DFT results

With B3LYP-D4/C-PCM with no outer waters, we obtain for HfF3(H2O)5⁺ (aq) (dodecahedral, singlet) (remark: a structure keeps a stray imaginary mode) a d_min(Hf–F) of 1.987 Å, a longest bonded Hf–F distance of 2.010 Å, a d_min(Hf–OH2) of 2.290 Å and a greatest hafnium–oxygen bond length to an aqua ligand of 2.357 Å. With B3LYP-D4/C-PCM with no outer waters, we obtain for aqueous [HfF4(OH)2]²⁻ (octahedral, singlet) a d_min(Hf–F) of 2.049 Å, a longest bonded Hf–F distance of 2.059 Å and a Hf–O(hydroxide) bond distance of 2.074 Å.